DFT results

The (10-17) surface of Zn2AuAlSe4 in R-3m was studied in r2SCAN, where its surface formation energy equals 0.4 J/m2.
pyroxene-type BiGaO3(1 0 1) was studied in r2SCAN, where its surface formation energy equals 0.7 J/m2.
FeW4(N3)23NBr(0 1 0) in P1 was studied in r2SCAN+rVV10, where its surface formation energy equals 0.1 J/m2.
Within r2SCAN+rVV10, MgHf2N2Se2(01-18) in R-3m is found to have a surface formation energy of 1.1 J/m2.